[ωB97M-V//r2SCAN+rVV10] α-cristobalite SiO2(101) terminated by 4.9 non-geminal single silanol groups per nm², reaction O-H* + SiMe3(NEt2) → O-SiMe2(NEt2)* + CH4 (first ligand exchange), 1.63 nm² supercell (remark: r2SCAN+rVV10 missed its lab check on barriers): activation barrier (from the adsorbed state) = 1.94 eV, transition-state energy (relative to the separated reactants) = 0.98 eV, reverse barrier (from the adsorbed products) = 3.10 eV, overall barrier (largest rise from any state to a later one, desorption included) = 1.94 eV
[optB88-vdW//r2SCAN+rVV10] H-passivated Si(100)-2×1 with each dimer atom bonded to one H, reaction Si-H* + Ru(EtCp)(dmpd) → Si-Ru(dmpd)* + EtCpH (with further changes of bonds; Ru(EtCp)(dmpd) = (2,4-dimethylpentadienyl)(ethylcyclopentadienyl)ruthenium), surface cell area 1.18 nm² (remark: r2SCAN+rVV10 missed its lab check on barriers; a lower path may exist; crowded by its periodic images; the saddle covers only part of the step): activation barrier (from the adsorbed state) = 1.56 eV
[r2SCAN+rVV10] clean Si(001)-2×1, reaction Si2H6(g) → Si2H5* + H* (dissociative adsorption; Si2H5 goes to the Ge atom and H to the Si atom) at the two atoms of one dimer (bare Si and bare Ge), 2.36 nm² cell (remark: this method missed its lab check on barriers): activation barrier (from the adsorbed state) = 0.30 eV, transition-state energy (relative to the separated reactants) = -0.38 eV, reverse barrier = 1.85 eV, overall barrier (largest rise from any state to a later one) = 0.30 eV
[HSE06-D3(BJ)//r2SCAN+rVV10] a-Al2O3 (7.2 OH/nm²), reaction butanal → C4H7O* + H* (as an enolate), surface cell area 1.11 nm² (remark: r2SCAN+rVV10 missed its lab check on barriers; includes a surface proton's move; one patch of a glass that a learned potential made; the slab has a lower form): activation barrier (from the adsorbed state) = 1.07 eV
[RPBE//r2SCAN+rVV10] amorphous Si3N4 with 4.3 F and 4.3 NH per nm², etch step (*N)SiF3 + COF2(g) → *N(COF) + SiF4(g) (COF2 breaking the last Si-N back bond; once the site has reacted with 2 HF), at the Si that starts bonded to F at 1.57, F at 1.58, F at 1.58 and N at 1.67 Å, whose 1.67 Å bond breaks, 1.16 nm² cell (remark: r2SCAN+rVV10 missed its lab check on barriers; its edge-sharing tetrahedra may be unusually reactive; one patch of a glass that a learned potential made; one site of one small amorphous model; the surface is metastable, as it has a lower form): activation barrier (from the adsorbed state) = 2.54 eV, transition-state energy (relative to the separated reactants) = 2.54 eV, reverse barrier (from the adsorbed products) = 3.43 eV
[r2SCAN+rVV10] bare Ru(0001), reaction Ta(NtBu)(NMe2)3 → Ta(NtBu)(NMe2)2* + NMe2* (Ta(NtBu)(NMe2)3 = (tert-butylimido)tris(dimethylamido)tantalum), 1.01 nm² cell (remark: this method missed its lab check on barriers; crowded by its periodic images): activation barrier (from the adsorbed state) = 0.38 eV, transition-state energy (relative to the separated reactants) = -3.64 eV
[rev-vdW-DF2//r2SCAN+rVV10] hydrogen-passivated (2×1) reconstruction of the germanium (001) surface, outside the reaction site, reaction SbH3(g) → SbH2* + H* (dissociative adsorption) at the two atoms of one dimer (bare Ge and bare Ge), 2.56 nm² supercell (remark: r2SCAN+rVV10 missed its lab check on barriers): activation barrier (from the adsorbed state) = 0.45 eV, transition-state energy (relative to the separated reactants) = -0.17 eV, reverse barrier = 1.56 eV
[rev-vdW-DF2//r2SCAN+rVV10] pristine TiN(100), reaction triazole → C2H2N3* + H* (by N-H scission, with the H going to the surface's N; triazole = 1,2,4-triazole), surface cell area 1.16 nm² (remark: r2SCAN+rVV10 missed its lab check on barriers): activation barrier (from the adsorbed state) = 0.30 eV, transition-state energy (relative to the separated reactants) = -0.73 eV